Computed values

We ran ωB97X-D3(BJ) on gaseous O3⁻ (doublet, anion of: ozone) and found that its harmonic vibrational wavenumber (mode 1 of 3, in increasing order) is 634 cm⁻¹, its harmonic vibrational wavenumber (mode 2 of 3, in increasing order) is 961 cm⁻¹ and its harmonic vibrational wavenumber (mode 3 of 3, in increasing order) is 1134 cm⁻¹. When isolated K atom on defective free-standing ML 1T-HfSe₂ (one V_Se, upper Se sublayer) is calculated with RPBE on r2SCAN+rVV10 geometries (remark: not checked against measurements; may not be converged), the energy barrier for penetration through the sheet from above, measured from the landing site is 4.63 eV and the penetration barrier from below, relative to the landing site is 4.63 eV. We ran r²SCAN on a defect pair of a P-on-Se substitution and a H interstitial defect in 2H-WSe₂ (2H polytype, at the measured lattice, charge 0, atom: Se with 3 W at 2.52 to 2.53 Å, 4.5 Å from the defect) and found that its ground-state Bader charge of Se is -0.55 e and its shift in the QTAIM atomic charge of Se from its value in the defect-free crystal is -0.01 e. When the reaction N-H* + HfCl4 → N-HfCl3* + HCl at a full inhibitor layer of 1,2,4-triazole (bound by triazole + NH2* → C2H2N3* + NH3; 3.4 per nm²) on a-Si₃N₄ with an areal density of 4.3 per nm² for NH₂ and 4.3 per nm² for NH (1.16 nm² surface unit cell, gas-phase pressure of 10 Pa) is calculated with transition-state theory on optB88-vdW//r2SCAN+rVV10 (remark: not checked against measurements; its edge-sharing tetrahedra may be unusually reactive; one patch of a glass that a learned potential made; the slab has a lower form; with estimated vibrations), the Arrhenius activation energy at 250 °C, relative to the adsorbed state is 1.93 eV, the log10 of the forward rate constant from the adsorbed state (s⁻¹) at 250 °C is -5.5, the log10 kr (reverse reaction, kr in s⁻¹) at 250 °C is 8.1, the Ea for desorption of the gaseous product (Arrhenius, 250 °C) is 0.34 eV, the log10[k_des(product) (s⁻¹)] at 250 °C is 12.5 and the log10 of the reactive sticking probability at 250 °C is -8.8. We ran PBEsol on r2SCAN geometries on vacancy-mediated migration of Pt in Ti₂N [#136] (substitutional on the Ti site, paired with V_Ti) (remark: not checked against measurements; activation energies built on it missed their lab check) and found that its migration energy in the (001) plane is 2.27 eV, its upper bound on the 3D migration barrier is 2.33 eV and its maximum saddle-point energy of the dopant-moving jumps, with the lowest dopant–vacancy pair as zero is 1.19 eV. When the gas-phase dissociative ionization e⁻ + CHF2I → CF2I⁺ + H + 2 e⁻ is calculated with ωB97M-V//ωB97X-D3(BJ), the reaction threshold energy from thermochemistry at 0 K is 12.19 eV. We ran r²SCAN on an In atom (bonded to 4 O; 3.47 Å from the defect) at an O vacancy holding one H (charge +1; as H on metal; the missing O was bonded to 1 In, 1 Ga and 1 Zn; nearest metals Zn at 1.9 Å, In at 2.1 Å, Ga at 2.7 Å, Zn at 3.4 Å and Zn at 3.4 Å) in amorphous InGaZnO4 of low density (5.53 g/cm³) (remark: such values missed their lab check, which had only other elements; a learned potential made the glass; includes a lasting rearrangement of the glass) and found that its ¹¹⁵In quadrupole coupling C_Q (eQV_zz/h) is 293 MHz and its quadrupolar asymmetry parameter ηQ is 0.52. When the gas-phase dissociative electron attachment e⁻ + cyclopentanone → C5H7O⁻ (SMILES O=C1[CH]CCC1) + H is calculated with CCSD(T)//ωB97X-D3(BJ) (remark: not checked against measurements), the reaction threshold energy from thermochemistry at 0 K is 2.30 eV. When SiN on the Si-terminated (101̄2) surface of NbSi₂ is calculated with RPBE//rev-vdW-DF2 (remark: the same calculation in rev-vdW-DF2 missed its lab check), the energy of formation from NH₃(g), SiH₄(g) and H₂(g) is -0.42 eV. When a regular Al-O bond near the interface of Al2O3 on Ga-terminated GaAs(001) (1.2 Å into the amorphous Al2O3 from interface 1, the upper cation-terminated (001) face of GaAs against Al2O3, total charge 0, reaction: Al-O + HF → Al-F + H-O) is calculated with r2SCAN + harmonic transition-state theory (remark: one path at one site in one model; the bonds that change differ from those named; may include a change elsewhere in the stack; only H's modes are counted; no tunnelling; not checked against measurements), the hydrogen-to-deuterium isotope effect on the backward reaction rate at 125 °C is 1.7 and the hydrogen-to-deuterium isotope effect on the backward reaction rate at 400 °C is 1.5. When wurtzite ZnO alloyed with Be at 16.7% of the cation sites (0 GPa, Zn₄₀Be₈O₄₈ quasirandom supercell, single configuration) is calculated with LDA (remark: the same calculation in r2SCAN+rVV10 missed its lab check), the high-frequency dielectric constant perpendicular to the c axis is 4.40 and the electronic contribution-only relative permittivity ε∞,33, 3 ∥ c is 4.50. When the reaction ZnCl2(NMe3)* + 2 H* (on O) → Zn vacancy holding 2 H + ZnCl2(NMe3)(g) at a top Zn atom (originally bonded to 3 O) on pristine wurtzite ZnO(101̄0) (surface unit cell of 1.34 nm²) is calculated with ωB97M-V//r2SCAN+rVV10 (remark: not checked against measurements; a state may be metastable), the etch product desorption energy is 3.23 eV. We ran r²SCAN on diffusion of interstitial N in bcc W (path: the lowest for long-range travel) and found that its diffusion barrier is 0.84 eV. We ran PBEsol on Mg₃Co₂Ga₇ [#15] (after r2SCAN structural relaxation, unit cell with a < c < b) and found that its vF (Fermi-surface average) is 4.32 ×10⁵ m/s. We ran ωB97M-V//ωB97X-D3(BJ) on the gas-phase ion-pair formation e⁻ + InCl2(NHtBu) → InCl2⁻ + NHtBu⁺ (rearranged) + e⁻ (remark: not checked against measurements) and found that its reaction threshold energy from thermochemistry at 0 K is 4.36 eV. We ran ωB97M-V//ωB97X-D3(BJ) on the gas-phase dissociative electron attachment e⁻ + MoCl(NMe2) → Mo(NMe2) + Cl⁻ (remark: not checked against measurements) and found that its reaction threshold energy from thermochemistry at 0 K is 1.00 eV. We ran rev-vdW-DF2 on the band of the bend of OH bonded to three In (the lower in wavenumber of 2 such; one mode per cell) at the reacting site before the step O-H* + MoO2Cl2 → O-MoO2Cl* + HCl on hydroxylated bixbyite In₂O₃(111) surface with 3.4 bridging OH/nm² (1.8 nm² supercell) (remark: not checked against measurements) and found that its infrared intensity I⊥ (per cell, field perpendicular to the surface plane) is 0.9 km/mol. When gamma-Rh₂Zn₁₁ is calculated with optB88-vdW//rev-vdW-DF2 (remark: not checked against measurements), the Gibbs energy of formation, harmonic approximation, 200 °C is -0.222 eV/atom, the Gibbs energy of formation, harmonic approximation, 300 °C is -0.220 eV/atom and the Gibbs energy of formation, harmonic approximation, 400 °C is -0.217 eV/atom. We ran PBEsol ΔSCF on r2SCAN+rVV10 geometries on a C atom (in C6H16NSi; bonded to 3 H and C; one of 2 alike) of the adsorbed product of the step O-H* + SiMe3(NEt2) → O-SiMe2(NEt2)* + CH4 on amorphous SiO₂ with a surface OH density of 4.1 nm⁻² (surface coverage 0.69 nm⁻²) (remark: its lab check passed, but had no case like this; one small patch, and a learned potential made the glass; the surface is metastable, as it has a lower form; the product may have lower forms) and found that its carbon 1s ionisation energy referred to the adsorbate-free surface's vacuum level after calibration against a single measured line is 290.01 eV. When the gas-phase dissociative electron attachment e⁻ + Ge(CH2SiMe3)Cl3 → GeCl3 + CH2SiMe3⁻ is calculated with PBE0-D3(BJ)//ωB97X-D3(BJ) (remark: not checked against measurements), the reaction threshold energy from thermochemistry at 0 K is 2.61 eV. When the gas-phase dissociative electron attachment e⁻ + CFI3 → CFI2 + I⁻ is calculated with PBE0-D3(BJ)//ωB97X-D3(BJ) (remark: not checked against measurements), the reaction threshold energy from thermochemistry at 0 K is -1.23 eV. When O interstitial near the amorphous HfO₂/amorphous SiO₂ interface (host: amorphous SiO₂, depth from interface 2: 0.7 Å, coordination at charge 0: 1 Hf + 1 Si, at charge -2: 2 Hf + 1 Si) is calculated with r²SCAN (remark: one site in one model; shallow levels aren't counted; the defect moves or rebonds away from this site; its depth differs with its charge), the stable charge state at the a-HfO₂ VBM is 0.00 e and the stable charge state at the CBM of amorphous HfO₂ is -2 e. We ran r2SCAN+rVV10 on atomic nitrogen on the bare Cu₂O(111) surface (coverage of 0.81 nm⁻²) (remark: distant slab atoms move, so it may depend on the cell's size; the surface is metastable, as it has a lower form) and found that its shortest interfacial N-Cu bond, adsorbate N to substrate Cu is 1.77 Å. We ran RPBE on substitutional Cl on Si sites at the MoSi₂(110)/TaN(0001) interface (tetragonal MoSi₂, Ta-terminated WC-type TaN) (1 solute per 0.71 nm², 4:9 surface unit cell match, twist angle 0.1°, TaN strain 2.8% and 2.5%) (remark: not checked against measurements; an idealized interface, with no sites tried inside the TaN) and found that its E_seg at the most stable segregation site, relative to a substitutional site in bulk MoSi₂ (negative if bound) is -1.19 eV.